Computed values

formula  symmetry  system  functional  remark  result
manganese ditelluride (MnTe2)  Cmcm, orthorhombic  Cr atom occupying a Mn lattice site, on 1 of 8 sublattice sites  MACE-MPA-0 (machine-learned potential)  doubtful: it includes the strain energy of another functional's geometry  substitution energy 0.22 eV
Ru9Zn7Sb8  Fm-3m, cubic  Mg atom occupying a Zn lattice site (8-fold site), on 1 of 7 sublattice sites  OFR2  doubtful: it includes the strain energy of another functional's geometry  substitution energy 0.57 eV
SrNbNO2  P4mm, tetragonal  Si atom occupying a N lattice site, on 1 of 8 sublattice sites  GGA-PBEsol  doubtful  net spin moment of the cell 0.110 μB; largest spin moment on one atom 0.028 μB
YCo2Si2  I4/mmm  Ge substituting for Si, 25% Ge  TM  -  density of states within about 0.4 eV of the Fermi level 0.594 states/eV per atom
double perovskite Ba2CdReO6  -  Sr atom occupying a Ba lattice site, on 1 of 8 sublattice sites  r²SCAN  -  lattice constant a 8.322 Å; mean distance from the doped site to its 12 nearest neighbours 2.915 Å; change in volume per atom -0.599 %
TaW  P-1  -  r2SCAN+rVV10  -  formation energy -0.07 eV per atom
clinopyroxene LiFeSi2O6  C2/c, monoclinic  (110) facet, d_slab = 12.6 Å  r²SCAN  not the ground state  ionization energy 6.98 eV
Ag4Al5  I4/mmm, tetragonal  (100) facet, d_slab = 8.6 Å  LDA  -  work function 4.38 eV
Si3CSn2  Cm  -  MS1  -  calculated band gap 0.00 eV
Fr2NbSeBr5  I4mm, tetragonal  neutral Br antisite on the Nb site, cell size N_atoms = 36  HSE06  -  calculated gap between filled and empty levels 1.172 eV
PdAgZn2  Fm-3m  (110) surface, 6.5 Å film  TM  -  work function 4.64 eV
TiCuSn4  P4/mcc, tetragonal  (101) facet, d_slab = 8.4 Å  HSE06  -  density of states within about 0.2 eV of the Fermi level 0.468 states/eV per atom
ZrAsS  C2/m, monoclinic  -  r²SCAN  -  lattice constant a 6.276 Å; lattice constant b 12.48 Å; lattice constant c 3.644 Å
FrZnBi  P-6m2, hexagonal  (11-20) facet, d_slab = 9.4 Å  HSE06  doubtful: it includes the strain energy of another functional's geometry  surface energy 0.22 J/m²
Hf4GeC2S  P-6m2, hexagonal  neutral Hf vacancy defect (site 2 of 2), cell size N_atoms = 32  HSE06  -  density of states within about 0.4 eV of the Fermi level 0.228 states/eV per atom
Ca3Mg4Y2  P-3m1, trigonal  (11-20) facet, d_slab = 11.0 Å  r²SCAN  -  mean distance to the nearest neighbour 3.252 Å; distance between the film's outermost nuclei 8.637 Å; shortest distance between two atoms 3.167 Å